Compound & Space group & Theory & N-type doping limit below G0W0's conduction-band bottom [eV] \\
\hline
SrZrO3 & Pnma & r²SCAN for the defects, against the other code's G0W0 band edges & -0.17 \\
orthorhombic TaNaO$_{3}$ & Pnma, #62 & r²SCAN for the defects, against the other code's G0W0 band edges & -0.49 \\